According to r2SCAN, Sb(Si) in Si₂CN₄ (Aea2) has a Bader charge on Sb for defect charge state q = +1 of 2.61 e and a Bader charge on Sb for defect charge state q = -1 of 1.78 e.
According to r²SCAN ΔSCF on r²SCAN+rVV10 geometries, a C atom (in C4F4; bonded to F and 2 C) of reacted hexafluorobutadiene (split into 2 × F (on Al) and C4F4 (on Al and Ni)) on NiAl(110) (clean surface) (coverage 1.08 per nm²) (remark: its lab check passed, but had no case like this; other products may be lower) has a BE(C 1s) relative to the Fermi edge with single-line experimental calibration of 286.05 eV.
At the r2SCAN level, diamond (Fd-3m) with B on 1.56% of the C sites (2.8×10²¹ cm⁻³) (periodic array of neutral dopants, at the undoped r2SCAN lattice) shows a mean linear eigenstrain of the cell of 0.161 % and a doping-induced linear strain coefficient β (ε = βN) of 0.58 Å³.
At the ωB97M-V//PBE0-D3(BJ) level, the gas-phase reaction Si(OMe)3(OSiH3) → Si(OMe)3 + OSiH3 (remark: not checked against measurements) shows a DH_298 (bond dissociation enthalpy) of 598.6 kJ/mol, a reaction Gibbs free energy at 298 K and 1 bar of 546 kJ/mol, a reaction Gibbs free energy at 500 K and 1 bar of 509 kJ/mol and a reaction Gibbs free energy at 700 K and 1 bar of 471 kJ/mol.